{"formula": "YSc₂N₃", "sg": "C2/m, No. 12", "case": "+1.5% uniaxial strain along [010], other dimensions held", "xc": "DFT (PBE)", "density of states within about 0.4 eV of the Fermi level [states/eV per atom]": 0.038}